First-principles data

Calculations on ZrRhAs [F-43m, #216] (wavelength: 10600) with crystal optics for second-harmonic generation (r2SCAN's bands, shifted to HSE06's gap) yield a birefringence at 10600 nm of 0.000.